DFT results

- gas-phase abstraction Ir(EtCp)(cod) + H → Ir(cyclo[C(CHCH3)CHCHCHCH])(cod) + H2, cod: 1,5-cyclooctadiene: ωB97X-D3(BJ) reaction entropy at 298 K and 1 bar 28.0 J/(mol K), zero-point contribution to the reaction enthalpy -11.4 kJ/mol